First-principles data

VRh4Zn3 (space group No. 47)
functional: r²SCAN
field gradient Vzz (V): 1.85 ×10²¹ V/m²
field gradient's asymmetry (V): 0.69
quadrupole coupling size (V): 2.33 MHz
highest NQR line (V): 0.474 MHz

Fr5CuPoO2 (space group No. 123)
functional: r2SCAN+rVV10
field gradient Vzz (Cu): -10.8 ×10²¹ V/m²
field gradient's asymmetry (Cu): 0.00
quadrupole coupling size (Cu): 57.4 MHz
highest NQR line (Cu): 28.7 MHz
field gradient Vzz (Po): 0.79 ×10²¹ V/m²
field gradient's asymmetry (Po): 0.00

Rb2TlPuSe4 (space group No. 10)
functional: r2SCAN+rVV10
field gradient Vzz (Tl): 9.43 ×10²¹ V/m²
field gradient's asymmetry (Tl): 0.28

Y8Ru (space group P-62m)
functional: r²SCAN
field gradient Vzz (Ru): 2.38 ×10²¹ V/m²
field gradient's asymmetry (Ru): 0.28
quadrupole coupling size (Ru): 26.5 MHz
highest NQR line (Ru): 7.83 MHz

Sr2Au4Sn3Ge (space group No. 115)
functional: r²SCAN
field gradient Vzz (Sr): 1.40 ×10²¹ V/m²
field gradient's asymmetry (Sr): 0.23
quadrupole coupling size (Sr): 10.3 MHz
highest NQR line (Sr): 1.72 MHz
field gradient Vzz (Ge): -6.85 ×10²¹ V/m²
field gradient's asymmetry (Ge): 0.00

scandium monotelluride (space group No. 129)
functional: r2SCAN+rVV10
field gradient Vzz (Sc): 1.19 ×10²¹ V/m²
field gradient's asymmetry (Sc): 0.00
quadrupole coupling size (Sc): 6.31 MHz
highest NQR line (Sc): 1.35 MHz
field gradient Vzz (Te): 5.49 ×10²¹ V/m²
field gradient's asymmetry (Te): 0.00

Ag2CoCl4 (space group No. 121)
functional: r2SCAN+U+rVV10
field gradient Vzz (Ag): 6.06 ×10²¹ V/m²
field gradient's asymmetry (Ag): 0.00
field gradient Vzz (Co): 8.78 ×10²¹ V/m²
field gradient's asymmetry (Co): 0.00
quadrupole coupling size (Co): 89.2 MHz
highest NQR line (Co): 19.1 MHz

Y4ZnGa3 (space group No. 123)
functional: r²SCAN
field gradient Vzz (Y): 0.15 ×10²¹ V/m²
field gradient's asymmetry (Y): 0.89
field gradient Vzz (Zn): 0.90 ×10²¹ V/m²
field gradient's asymmetry (Zn): 0.00
quadrupole coupling size (Zn): 2.65 MHz
highest NQR line (Zn): 0.794 MHz

Ag5In2Sn2 (space group No. 2)
functional: r²SCAN
field gradient Vzz (In): -1.72 ×10²¹ V/m²
field gradient's asymmetry (In): 0.72
quadrupole coupling size (In): 32.2 MHz
highest NQR line (In): 5.13 MHz
field gradient Vzz (Sn): -8.44 ×10²¹ V/m²
field gradient's asymmetry (Sn): 0.12

Tl2PbRh2O6 (space group C2/m)
functional: r²SCAN
field gradient Vzz (Tl): -11.2 ×10²¹ V/m²
field gradient's asymmetry (Tl): 0.49
field gradient Vzz (Pb): 26.8 ×10²¹ V/m²
field gradient's asymmetry (Pb): 0.06
field gradient Vzz (Rh): -2.65 ×10²¹ V/m²
field gradient's asymmetry (Rh): 0.09

RbInNpCl6 (space group No. 102)
functional: r2SCAN+U
field gradient Vzz (Rb): 0.72 ×10²¹ V/m²
field gradient's asymmetry (Rb): 0.34
quadrupole coupling size (Rb): 2.31 MHz
highest NQR line (Rb): 1.18 MHz
field gradient Vzz (In): -1.27 ×10²¹ V/m²
field gradient's asymmetry (In): 0.20

ThRuAsN (space group No. 129)
functional: r²SCAN
field gradient Vzz (N): 0.59 ×10²¹ V/m²
field gradient's asymmetry (N): 0.00
quadrupole coupling size (N): 0.293 MHz
highest NQR line (N): 0.220 MHz